clean Cu(111) vs. SiOCH modelled as methylated a-SiO2 with 2.8 Si-CH3/nm² and 1.4 OH/nm², initial uptake of AlCl3 after the inhibitor (dimethylamino)trimethylsilane (100 Pa; a layer with a one-molecule gap in each cell wherever it stays, which leaves SiOCH with none), precursor at 10 Pa
functional: transition-state theory on rev-vdW-DF2//r2SCAN+rVV10 (no better than guessing on published processes)
remark: this method missed its lab check on sticking probabilities; first steps on ideal surfaces, not a film's selectivity; one patch of a glass that a learned potential made; the limits are for a further step that takes 1 s or no time; the slab may have a lower form; this approach missed its lab check on selectivity; uptake on Cu(111) may be too high
lower bound on log10 of the ratio of uptake rates, Cu(111) to SiOCH, at 150 °C: -3.7
lower bound on log10 of the ratio of uptake rates, Cu(111) to SiOCH, at 250 °C: -6.0
lower bound on log10 of the ratio of uptake rates, Cu(111) to SiOCH, at 350 °C: -7.4
upper limit of the log10 uptake-rate ratio Cu(111)/SiOCH at 150 °C: 0.0
upper limit of the log10 uptake-rate ratio Cu(111)/SiOCH at 250 °C: 0.0
upper limit of the log10 uptake-rate ratio Cu(111)/SiOCH at 350 °C: 0.2